Calculated properties

Crystal & Symmetry & Method & Remark & ΔE_mix vs. F-43m ZrCoBi and F-43m ZrCoSb [meV/atom] \\
\hline
cubic Zr4Co4Bi3Sb & P-43m & DFT-PBE & doubtful: it includes the strain energy of another functional's geometry & 2.678 \\